Calculated properties

Task: estimate the r²SCAN+D3 result for trigonal Cu6 I4 S1 [P3m1, trigonal].
Answer: magnetic moment 0.0 Bohr magnetons per atom